Simulation summary

Within r²SCAN+rVV10, GdXeBr3 (I4132) is found to have a net spin moment of 0.00 μB per atom. CsCr2NS2 (Pmm2) was studied in r²SCAN, where its net spin moment equals 0.00 μB per atom.